Simulation summary

- Sc$_2$O (space group I4$_1$/amd, No. 141), (1 1 0) slab, 10.8 Å slab: HSE12s (remark: doubtful: it includes the strain energy of another functional's geometry) surface energy 1.68 J/m2
- La$_2$MgP$_2$ (space group P4/mbm, No. 127), (1 0 1) slab, 10.6 Å slab: r2SCAN+SOC (remark: doubtful: it includes the strain energy of another functional's geometry) surface energy 1.43 J/m2
- Cu$_4$Mn$_3$Ge$_2$ (space group P$\bar{6}$2m, No. 189), (10$\bar{1}$0) slab, 17.9 Å slab: HSE06 hybrid DFT (remark: doubtful: it includes the strain energy of another functional's geometry) surface energy 0.98 J/m2
- InAl2NP2 (space group I-4m2), (100) surface, 7.5 Å film: MACE-MPA-0+D3(BJ) (machine-learned potential) surface energy 0.93 J/m2
- Al$_3$CoTi$_4$ (space group Cm, No. 8), (0 1 0) slab, 7.5 Å slab: r2SCAN+rVV10 (remark: doubtful: it includes the strain energy of another functional's geometry) surface energy 2.12 J/m2
- CuNi (space group C2/m, No. 12), (0 0 1) slab, 8.5 Å slab: DFT (PBEsol) surface energy 2.16 J/m2
- AlAuHf (space group P$\bar{6}$2m, No. 189), (10$\bar{1}$0) slab, 11.7 Å slab: DFT (PBEsol) surface energy 2.12 J/m2
- ZnCuHf (space group P$\bar{6}$m2, No. 187), (11$\bar{2}$0) slab, 6.4 Å slab: r2SCAN meta-GGA surface energy 1.95 J/m2
- Sn$_3$Pd$_2$RuMg$_3$ (space group P$\bar{6}$2m, No. 189), (10$\bar{1}$0) slab, 19.7 Å slab: r2SCAN meta-GGA surface energy 1.10 J/m2
- Hg2Zn3Se4Te (space group Imm2), (010) surface, 6.3 Å film: MACE-MPA-0 (machine-learned potential) surface energy 0.22 J/m2
- IrTi$_2$Si$_2$ (space group P4/mbm, No. 127), (1 0 0) slab, 9.1 Å slab: N12 surface energy 2.72 J/m2
- Ba$_2$N$_2$F (space group C2/c, No. 15), (0 1 0) slab, 6.2 Å slab: r2SCAN meta-GGA surface energy 0.64 J/m2
- InGa4PAs4 (space group Imm2), (010) surface, 8.1 Å film: r2SCAN meta-GGA surface energy 0.69 J/m2
- BaAs$_2$Te$_2$Se$_6$ (space group P$\bar{1}$, No. 2), (1 1 0) slab, 13.0 Å slab: HSE06 hybrid DFT surface energy 0.10 J/m2
- Au$_4$Si (space group I$\bar{4}$2m, No. 121), (1 1 0) slab, 15.9 Å slab: MS0 (remark: doubtful: it includes the strain energy of another functional's geometry) surface energy 0.93 J/m2
- Ta6Nb (space group R-3), (10-10) surface, 10.6 Å film: r2SCAN+SOC (remark: doubtful: it includes the strain energy of another functional's geometry) surface energy 2.68 J/m2
- Ba$_2$Se$_3$ (space group I4$_1$md, No. 109), (1 1 0) slab, 8.6 Å slab: HSE06 hybrid DFT surface energy 0.33 J/m2
- LaCuGa3 (space group I4mm), (100) surface, 6.4 Å film: DFT-LDA surface energy 1.34 J/m2
- YLuO$_4$ (space group Cm, No. 8), (0 1 0) slab, 7.3 Å slab: DFT (PBEsol) surface energy 1.42 J/m2
- AlIn$_2$As$_3$ (space group C222$_1$, No. 20), (1 1 0) slab, 16.9 Å slab: rMS-RPBEl (remark: doubtful: it includes the strain energy of another functional's geometry) surface energy 0.70 J/m2
- Sn$_4$PbS$_5$ (space group I4, No. 79), (1 0 0) slab, 9.1 Å slab: AM05 (remark: doubtful: it includes the strain energy of another functional's geometry) surface energy 0.28 J/m2
- Ni$_3$Rh (space group Pm$\bar{3}$m, No. 221), (1 1 1) slab, 8.2 Å slab: SevenNet-0 (machine-learned potential) surface energy 1.68 J/m2
- AlRu$_2$La$_2$ (space group Immm, No. 71), (1 0 0) slab, 4.0 Å slab: r2SCAN meta-GGA surface energy 1.03 J/m2
- NiTaP (space group Pnma, No. 62), (1 0 0) slab, 12.1 Å slab: r2SCAN meta-GGA surface energy 2.57 J/m2